PBEsol gives the band of the O-H stretch of OH bonded to Si and Zr (one mode per cell) at the reacting site before the step Zr-O-H* + Hf(NMe2)4 → Zr-O-Hf(NMe2)3* + HNMe2 (earlier: ZrCl4 binds at O-H and loses Cl as HCl, then H2O replaces the grafted group's Cl with OH, releasing HCl (three times)) on hydroxylated α-cristobalite SiO2(101) (single silanols, 4.9 OH/nm²) (cell covering 1.6 square nanometres) an average length of the stretching bonds of 0.982 angstrom.
rev-vdW-DF2 gives the band of the C-H stretch of CH2 bonded to C and N (the lower in wavenumber of 2 such; 3 modes per cell) at the reacting site after the step N-H* + Hf(NEtMe)4 → N-Hf(NEtMe)3* + HNEtMe on Si(100)-(2×1) with 0.5 ML NH2 and 0.5 ML H (one of each on every dimer, NH2 all on one side of the row) (cell covering 1.2 square nanometres) (remark: the product may have lower forms) an average length of the stretching bonds of 1.116 angstrom.